We ran HSE12 on a neutral La-on-Pt antisite (site 2 of 5) in La2Pt8P [Cm] (33-atom cell) and found that its mean density of states in a window of roughly ±0.4 eV centred on EF is 0.361 states/eV per atom.
We ran HSE06 on a (010)-oriented surface of TiNb2Mo3 [Cmm2] (film 6.8 angstroms in thickness) and found that its work function Φ is 4.73 eV.
We ran r2SCAN+D4 on substitutional Cl on the O site (site 3 of 4) in LaBCO (Ba2LaCu3O7) [P4mm] (1 out of 28) (remark: doubtful) and found that its substitutional energy is 1.52 eV.
When TaCoCuAl [F-43m] is calculated with PBEsol (remark: doubtful: the gap is so narrow that the bands may be crossed or inverted), the calculated minimum direct band gap is 0.698 eV.
We ran r2SCAN+rVV10 on Nb6CN5 [P-6m2] and found that its mean density of states in a window of roughly ±0.4 eV centred on EF is 0.283 states/eV per atom.
We ran HSE06 on substitutional As on the P site in Sc6P2Te3S [P-1] (1 out of 6) and found that its substitutional energy is 0.34 eV.
When Co2RhNi2Al5 [Amm2] is calculated with MACE-MPA-0 (machine-learned potential), the ΔHf is -0.71 eV per atom.
When a (110)-oriented surface of TiSiC2 [Pmc21] (film 11.4 angstroms in thickness) is calculated with WC, the ionization energy is 4.33 eV.
We ran AM05 on a (010)-oriented surface of RuBiSb [P21/c] (film 10.2 angstroms in thickness) (remark: doubtful: it includes the strain energy of another functional's geometry) and found that its specific surface energy is 1.14 J/m2.
When Pt8Ag [P-31m] is calculated with EAM (force field), the elastic modulus C44 is 58.04 GPa, the Hill-averaged Poisson ratio is 0.392, the polycrystalline longitudinal sound velocity is 4.184 km/s, the isotropic aggregate VS is 1.764 km/s and the elastic Debye temperature θD is 240.6 K.
We ran LDA on the (100) surface of La2SbTe3 [P4/nmm] (8.8 Å film) and found that its ionization energy is 4.84 eV.
When substitutional Au on the Cu site in K2NaCuF6 elpasolite (1 out of 4) is calculated with GAM (remark: doubtful: it includes the strain energy of another functional's geometry), the substitutional energy is 1.78 eV.